| Compound | Symmetry | System | Theory | Remark | Result |
|---|---|---|---|---|---|
| La2NiIrO6 | P21/c | (010) surface, ending in half a plane of O over half a plane of O and La | r²SCAN | - | E_surf 1.4 J m-2 |
| AlZn2AgS4 | I-42m | (101)-oriented surface, terminated by half a plane of Ag, with S beneath | r²SCAN | - | outward shift δz of outer Ag atoms with respect to mid-slab -0.75 Å |
| ordered Mg0.5Zn0.5Se | Cm | neutral Se vacancy, under Se-rich growth conditions, 2a site at x = 0.93, y = 0, z = 0.32 | r2SCAN+rVV10 | - | formation energy without structural relaxation 4.72 eV; variation of the total magnetic moment 0.0 μ_B |
| Ba2CaAl2As4 | C2/m | As vacancy, site 4i at 0.47 0 0.25 | r2SCAN+rVV10 with HSE06 band edges | further charges may be stable | (+/0) level relative to the valence band maximum 0.82 eV; (+/0) level's depth below the conduction band minimum 0.02 eV |
| C16H14CaN2O4 | C2/c | (11-1) surface, ending in O (out of COH2) over H, half a plane of H, CH2 (out of COH2) and C3OH, from the bulk band edges | r2SCAN+rVV10 | - | ionization potential (IP) 5.9 eV |
| CuLa3 | Cmcm | (021)-oriented surface, La-terminated, with LaCu beneath | r²SCAN | - | E_surf 0.9 J m-2 |
| CdCo3N | Pm-3m | (110)-oriented surface, CoCdN-terminated, with 2 Co beneath | r²SCAN | - | work function 3.8 eV |
| Ga4Pt13Y6 | Im-3m | (100)-oriented surface, terminated by 4 Pt, with Y beneath and, on the other side, Y4Pt5-terminated, with 4 Pt beneath | r²SCAN | - | average surface energy 1.55 J m-2; directionally averaged mean tensile surface stress f 0.8 N/m |
| ScPd2In4 | P4/mmm | (101) surface, ending in half a plane of Sc over In | r²SCAN | - | work function 3.8 eV |
| BaB2Se6 | Cmce | B vacancy | r2SCAN with HSE06 band edges | further charges may be stable | (0/-) level relative to the valence band maximum 0.78 eV; (0/-) level's depth below the conduction band minimum 1.93 eV |
| α-quartz SiO2 | - | pair made of the Si vacancy and the H interstitial | HSE | v_Si–H_i(-3) may not be converged; the host may rearrange around v_Si(-2) | binding energy (energy cost of separating the pair) for (V_Si-H_i)³⁻ from V_Si²⁻ + H_i⁻ 5.94 eV |
| RhMg2Sc | I4/mmm | (101)-oriented surface, Mg-terminated, with Sc beneath | r²SCAN | - | work function 3.6 eV |
| GaInZnO4 | R3m | Se incorporated on the O sublattice, site 3a: 0 0 0.36 | DD-RSH-CAM | further charges may be stable | (4+/2+) level relative to the valence band maximum 1.96 eV; (4+/2+) level's depth below the conduction band minimum 2.51 eV; (2+/0) level relative to the valence band maximum 2.12 eV; (2+/0) level's depth below the conduction band minimum 2.35 eV |
| NiSr2O4 | Fd-3m | (311)-oriented surface, terminated by 3 O, with Ni beneath | r²SCAN | - | work function 4.3 eV |
| hexagonal La2O3 | - | pair made of F incorporated on the O sublattice and Ge incorporated on the La sublattice | HSE | the host may rearrange around F_O–Ge_La(-2) | (0/2-) level relative to the valence band maximum 4.39 eV; (0/2-) level's depth below the conduction band minimum 0.91 eV; (2-/4-) level relative to the valence band maximum 4.46 eV; (2-/4-) level's depth below the conduction band minimum 0.84 eV |
| 2H-MoS2 | P63/mmc | pair made of O incorporated on the S sublattice and O incorporated on the S sublattice | r²SCAN | - | binding energy (energy cost of separating the pair) for (O_S-O_S)⁰ from O_S⁰ + O_S⁰ 0.20 eV |
| Ta4AlC3 | P63/mmc | dilute Cu solute | r²SCAN | it replaces Al; with a chemical potential of -0.16 eV for the replaced atom | E_sol relative to the pure solute element 0.21 eV |
| InMg2PN4 | Pmn21 | Fe incorporated on the Mg sublattice | HSE | - | (+/0) level relative to the valence band maximum 1.65 eV; (+/0) level's depth below the conduction band minimum 1.57 eV |
| W3Te2Se4 | P-6m2 | F incorporated on the Te sublattice | DD-RSH-CAM | - | (+/0) level relative to the valence band maximum 1.08 eV; (+/0) level's depth below the conduction band minimum 0.05 eV |
| SnPtSe | Pca21 | I incorporated on the Se sublattice, under the most favorable growth conditions for the defect | r2SCAN with HSE06 band edges | further charges may be stable | defect formation enthalpy with the Fermi energy at midgap 1.40 eV |
| HfSe3 | P21/m | Cl on Se's site, site 2e at 0.74 0.25 0.45, in the growth that favours it most | r2SCAN+rVV10 with HSE06 band edges | - | defect formation enthalpy with the Fermi energy at midgap 0.66 eV |
| Pd4S0.75Se0.25 | P-421c | random solid solution | r²SCAN | - | mean atomic volume 15 Å³ per atom |
| ordered Cd0.75Zn0.25S | P-43m | - | r²SCAN | - | ΔE_hull 13 meV atom⁻¹; energy of cohesion 2.90 eV per atom; mass density 4.63 g/cm³ |
| HfxZr1−xO2 (x = 0.75) | Pbca | random solid solution | r²SCAN | - | mean atomic volume 11 Å³ per atom |
| Cu2SrGe2 | I4/mmm | (001)-oriented surface, Sr-terminated, with Ge beneath | r²SCAN | - | work function 2.4 eV |
| SnxCa1−xTe (x = 0.489) | Fm-3m | random solid solution | r2SCAN+rVV10 | - | average Sn–Te nearest-neighbor distance 3.18 Å; average Ca–Te nearest-neighbor distance 3.18 Å |
| WLa6O12 | R-3 | - | r2SCAN with HSE06 band edges | - | p-type Fermi-level pinning energy relative to the valence band maximum 1.17 eV; n-type Fermi-level limit below the conduction band edge 1.04 eV |
| CdCu2SiSe2S2 | C2 | F incorporated on the Se sublattice | r2SCAN with HSE06 band edges | further charges may be stable | (+/-) level relative to the valence band maximum 1.67 eV; (+/-) level's depth below the conduction band minimum 0.20 eV |
| m-ZrO2 | - | pair made of Ca incorporated on the Zr sublattice and Hf incorporated on the Zr sublattice | HSE | - | net spin moment at charge -2 0 μ_B |
| LaCoxRu1−xSi (x = 0.75) | P4/nmm | random solid solution | r2SCAN+rVV10 | - | average magnitude of the local Co spin moment (atomic spheres) 0.63 μ_B |
| Au2MgF8 | C2/m | (11-1)-oriented surface, F-terminated, with F, Au (out of AuF), F (out of AuF), F and Mg beneath | r2SCAN+rVV10 | - | E_surf 0.4 J m-2 |
| PbNa2I4 | Cmmm | Te incorporated on the I sublattice, Wyckoff position 4g (0.24, 0, 0) | r2SCAN+rVV10 with HSE06 band edges | - | emission FWHM at room temperature for electron capture in charge state 0 0.36 eV |